DFT results

r2SCAN gives Zn substituting for Mn in NaMnO2 [P2/c] (1 in 8) (remark: doubtful: it includes the strain energy of another functional's geometry) an energy of substitution of 2.36 eV.
PBE gives a V_O⁰ center (4-fold site) in Bi2RuFeO6 [R3] (30-atom cell, chemical potentials of the pure elements) (remark: not the ground state; doubtful) a defect formation energy of 2.96 eV.
PBEsol predicts that VReB4 [P-6m2] has a mean density of states in a window of roughly ±0.2 eV centred on E_F of 0.281 states/eV per atom, a G_VRH of 222.0 GPa, a Hill Young's modulus E_H of 534.5 GPa, an elastic stiffness coefficient c11 of 516.3 GPa, an elastic stiffness coefficient c12 of 226.9 GPa and an elastic stiffness coefficient c13 of 93.26 GPa.
PBEsol+D3(BJ) predicts that the (110) surface of beta-HgS [F-43m] (16.7 Å film) has an electron affinity (EA) of 5.17 eV.
LDA gives Cs5KCl6 [C2/m] a formation energy per atom of -2.14 eV per atom.
PBEsol predicts that a v_Na⁰ center in Na3H6VO7 [R3] (34-atom simulation cell) has a calculated maximum bandgap in the neighbourhood of the Fermi energy of 3.878 eV and a calculated energy gap between occupied and unoccupied states of 0.000 eV.
PET-MAD-S 1.6 (machine-learned potential) gives Ti3CN2(001) surface [Immm] (13.6 Å thick film) a surface energy σ of 3.01 J/m2.
MACE-MPA-0 (machine-learned potential) gives Pb2ZrNbO6 [Fm-3m] a mean atomic volume of 14.3 A^3/atom.
HSE06@PBE predicts that LiAlC [F-43m] has a calculated VBM–CBM gap of 1.56 eV.
r²SCAN+rVV10 predicts that a Na_Br⁰ center in Na2ClBr [R-3m] (28-atom cell, chemical potentials of the pure elements) has a defect formation energy of 5.97 eV.
PET-OMat-S+D3(BJ) (machine-learned potential) predicts that a sheet of W2MoS6 [Cm] (thickness of 3 layers) has an energy of cleavage of 0.52 J/m2.
BLYP predicts that Ga3Al2P4As(11-20) surface [R3m] (7.9 Å thick film) (remark: doubtful: it includes the strain energy of another functional's geometry) has a surface energy σ of 0.65 J/m2.